Within PBEsol, monoclinic BaSr5O2S4 (#8) is found to have a ΔH_f of -2.30 eV per atom. Within HSE06, Ag4IClBr2 (I-4) is found to have a ΔH_f of -0.55 eV per atom. cubic Cd2Y (#227) was studied in PBEsol, where its DOS within ~0.2 eV of E_F equals 1.029 states/eV per atom, its directionally averaged bare plasma frequency equals 3.742 eV, its ρ_0λ averaged over transport directions equals 14.25 10⁻¹⁶ Ω m², its G_VRH equals 39.96 GPa, its Young's modulus (Voigt–Reuss–Hill average) equals 101.6 GPa and its C11 equals 119.2 GPa. Within SevenNet-0 (machine-learned potential), tetragonal LiNaMoO4 (#82) is found to have a bulk modulus K of 27 GPa. orthorhombic BaCaAg2Sn2 (#44) (-0.75% (100) biaxial strain) was studied in r2SCAN+SOC, where its average volume per atom equals 27.3 Å^3/atom. Experimentally, unstrained ZnGeN2 (orthorhombic, Pna21) has a band gap of 3.3 eV (direct). rhombohedral zinc germanium dinitride (ZnGeN2) (#166) ((10-10) biaxial strain, ε_∥ = +2%, ε_⊥ = 0) was studied in PBEsol, where its theoretical electronic band gap equals 0.60 eV. trigonal PGaSO6 (#149) was studied in r2SCAN+D3(BJ), where its average volume per atom equals 9.4 Å^3/atom. monoclinic In2SnBr2I2 (#12) was studied in HSE06, where its theoretical electronic band gap equals 1.58 eV. orthorhombic SrIr2Ge2 (#69) was studied in PBEsol, where its lattice constant a equals 5.904 Å, its unit-cell parameter b equals 5.907 Å, its unit-cell parameter c equals 10.66 Å, its theoretical density equals 11.03 g cm⁻³, its average distance from each atom to its closest neighbor equals 2.616 Å and its average distance d_avg from Sr to the 16 nearest atoms equals 3.321 Å. Within PET-MAD-S 1.6 (machine-learned potential), cubic RbLiS (#216) (remark: without LO-TO splitting) is found to have a highest-frequency Γ mode without LO–TO splitting of 189 cm⁻¹. Within r2SCAN, orthorhombic Na4AuBr3 (#65) is found to have a ΔH_f of -1.45 eV per atom. Within SG4, orthorhombic Rb2AuBi (#63) is found to have a theoretical lowest direct band-gap energy E_dir of 0.873 eV.